Calculated properties

Q: What does DFT-r2SCAN give for Y2CoVN4 (space group P21/c) (no spin)?
A: The mass per unit volume is 6.26 g/cc and the cohesive energy is 5.85 eV per atom.

Task: estimate the DFT-r2SCAN result for orthorhombic Be2Co3V (space group Cmcm).
Answer: mass per unit volume 7.06 g/cc, E_hull (compound itself excluded from the hull) 55 meV per atom, cohesive energy 4.61 eV per atom and DOS at the Fermi level 0.16 per eV per atom

Q: What does r2SCAN+U give for monoclinic AsFe2O5 (space group P2/c)?
A: The mass per unit volume is 4.58 g/cc and the E_hull (compound itself excluded from the hull) is 33 meV per atom.

Task: estimate the DFT-r2SCAN result for monoclinic AgAlSr (space group C2/m).
Answer: mass per unit volume 4.87 g/cc, E_hull (compound itself excluded from the hull) -2 meV per atom, cohesive energy 3.05 eV per atom and DOS at the Fermi level 0.43 per eV per atom